Calculated properties

1. HgIn6Bi2 (space group R-3m): DFT (LDA) 58.4 nm reflectivity calculated with time-dependent DFT 0.70 %, 30.4 nm reflectivity calculated with time-dependent DFT 0.47 %, attenuation length at a wavelength of 58.4 nm from time-dependent DFT 29.5 nm, attenuation length at a wavelength of 30.4 nm from time-dependent DFT 17.7 nm
2. tetragonal calcium silicon nitride (CaSiN2) (space group I-42d, No. 122): DFT (LDA) 58.4 nm reflectivity calculated with time-dependent DFT 6.7 %, 30.4 nm reflectivity calculated with time-dependent DFT 2.2 %, attenuation length at a wavelength of 58.4 nm from time-dependent DFT 12.3 nm, attenuation length at a wavelength of 30.4 nm from time-dependent DFT 17.4 nm
3. orthorhombic HfPd (space group Pnma, No. 62): DFT (LDA) 58.4 nm reflectivity calculated with time-dependent DFT 7.6 %, 30.4 nm reflectivity calculated with time-dependent DFT 3.05 %, attenuation length at a wavelength of 58.4 nm from time-dependent DFT 10.1 nm, attenuation length at a wavelength of 30.4 nm from time-dependent DFT 8.1 nm
4. hexagonal Hf3Ta2Ge3C (space group P6_3/mcm, No. 193): DFT-r2SCAN 58.4 nm reflectivity calculated with time-dependent DFT 17.7 %, 30.4 nm reflectivity calculated with time-dependent DFT 2.39 %, attenuation length at a wavelength of 58.4 nm from time-dependent DFT 17.4 nm, attenuation length at a wavelength of 30.4 nm from time-dependent DFT 7.8 nm